1. Zn6SSe2Te3 (Pm), neutral Se vacancy (site 1 of 2), 24-atom cell, from the pure elements: SevenNet-l3i5+D3(BJ) (machine-learned potential) formation energy 3.50 eV
2. trigonal Br6CdCsY (P312), neutral Li(i), 27 atoms per supercell, pure elements as reference: DFT (r2SCAN) (remark: doubtful: the cell's symmetry or starting geometry may have kept it from a lower structure) formation energy -0.23 eV
3. rhombohedral BiCsNa2 (R-3m), neutral H(i), 32 atoms per supercell, pure elements as reference: vdW-DF3-opt1 (remark: doubtful: it includes the strain energy of another functional's geometry) formation energy 0.58 eV
4. BeInAlSe4 (I-4), neutral Al-on-Be antisite, 56-atom cell, from the pure elements: DFT (PBEsol) (remark: doubtful) formation energy 0.49 eV
5. tetragonal CMgNiRh2 (P4/mmm), neutral V(Mg), 30 atoms per supercell, pure elements as reference: hybrid DFT (HSE06) (remark: doubtful: it includes the strain energy of another functional's geometry) formation energy 3.93 eV
6. trigonal BeCdSSe (P3m1), neutral Be(Cd), 36 atoms per supercell, pure elements as reference: PET-OMat-S (machine-learned potential) formation energy -0.84 eV
7. NaCuZr2F11 (P-1), neutral Zr interstitial, 30-atom cell, from the pure elements: DFT (r2SCAN) formation energy -3.06 eV
8. tetragonal In2OSc4 (I4/mmm), neutral Sc(In), 35 atoms per supercell, pure elements as reference: DFT (r2SCAN) formation energy 2.98 eV